DFT results

monoclinic Sr₂MgTeO₆ (C2/m); a fit to the RPA's screening (on r2SCAN's bands); inverse screening length μ: 1.47 Å⁻¹
monoclinic CsCOF₃ (P2₁/c); a fit to the RPA's screening (on r2SCAN's bands); inverse screening length μ: 1.38 Å⁻¹
Mg2CdTe3 (Cc); a fit to the RPA's screening (on r2SCAN's bands); inverse screening length μ: 1.10 Å⁻¹
double perovskite La₂MgTiO₆; a fit to the RPA's screening (on r2SCAN's bands); inverse screening length μ: 1.45 Å⁻¹